First-principles data

Q: What does r2SCAN-L give for La3AlC [Pm-3m] (on the lattice of La3AlO)?
A: The mean density of states in a window of roughly ±0.2 eV centred on E$_{F}$ is 0.714 states/eV per atom.

Task: estimate the HSE06 result for ScLi$_{2}$Sb [P4/mmm].
Answer: mean density of states in a window of roughly ±0.2 eV centred on E$_{F}$ 0.191 states/eV per atom and average Fermi velocity 4.598 10⁵ m/s

Q: What does r2SCAN+SOC give for TaPt$_{2}$Cu [I4/mmm]?
A: The mean density of states in a window of roughly ±0.2 eV centred on E$_{F}$ is 0.296 states/eV per atom and the average Fermi velocity is 3.106 10⁵ m/s.

Q: What does HISS give for Sc$_{2}$SnP [Cmcm] (at the lattice parameters of Sc$_{2}$GaP)?
A: The mean density of states in a window of roughly ±0.2 eV centred on E$_{F}$ is 0.252 states/eV per atom.